Computed values

Compound, Space group, Case, Theory, Result
cubic Ba₂ZrTiO₆, No. 225, "uniaxial ε_[110] = -1.5%, ε_⊥ = 0", PET-OMAD-S (machine-learned potential), strain energy 2.824 meV/atom; σ_uniaxial (tensile > 0) -4.549 GPa
In3PAs2, Pmm2, "+2% biaxial strain in the (001) plane, other dimensions held", MACE-MPA-0 (machine-learned potential), strain energy 8.544 meV/atom; half-trace of the in-plane stress tensor (compression negative) 2.288 GPa
HT-clinoenstatite MgSiO₃, -, under biaxial strain of -1.5% in the (001) plane, PET-MAD-S 1.6 (machine-learned potential), strain energy 2.879 meV/atom; half-trace of the in-plane stress tensor (compression negative) -2.917 GPa
trigonal Fe₅CoSe₆, No. 164, "uniaxial ε_[112̄0] = +1.5%, ε_⊥ = 0", PET-OMat-S (machine-learned potential), strain energy 1.389 meV/atom; σ_uniaxial (tensile > 0) 1.747 GPa